With OFR2, we obtain for Ga replacing Al (site 2 of 2) in Ag3 Al2 Cu1 (#156) (1 out of 8) (remark: doubtful: it includes the strain energy of another functional's geometry) a ΔE_sub of 0.15 eV.
Calculations on a (110) film of RhPdZnGa (about 8 Å thick, with Al for the outermost Ga) with rev-vdW-DF2 yield an electron work function of 5.08 eV.